Simulation summary

Formula & Symmetry & Functional & Bader partial charge averaged over Y sites [e] & Bader partial charge averaged over S sites [e] \\
\hline
cubic Y8S7 & Fm-3m & r²SCAN & 1.55 & -1.78 \\